DFT results

[r2SCAN+rVV10] hexagonal Rb(HNO3)3(NO3) [P63, hexagonal]: V/N = 13.1 Å^3/atom
[r2SCAN meta-GGA] hexagonal BaPtSb(10-14) [P63/mmc, hexagonal]: surface energy σ = 0.63 J m-2
[r2SCAN meta-GGA] ZnTiN2 [Pna21], (100) surface (remark: on (100), with the saddle 1.44 eV below the gas): r2SCAN E_act for surface dissociation of NH3 (gas-phase initial state) = 0.00 eV
[r2SCAN meta-GGA] tetragonal CaCu2SiS4 [I-42m, tetragonal]: mass per unit volume = 3.43 g/cm3, E_compound − E_competing phases = 42 meV/atom, cohesive energy per atom = 4.30 eV atom⁻¹